First-principles data

gaseous SiF(NMe2) (name: (dimethylamido)fluorosilicon) was studied in G0W0@ωB97X-D3(BJ)//ωB97X-D3(BJ) (remark: not checked against measurements), where its ionization energy of occupied level 11, counted from the highest, degenerate levels grouped equals 21.2 eV, its ionization energy of occupied level 12, counted from the highest, degenerate levels grouped equals 23.5 eV, its ionization energy of occupied level 13, counted from the highest, degenerate levels grouped equals 28.2 eV and its ionization energy of occupied level 14, counted from the highest, degenerate levels grouped equals 36.4 eV.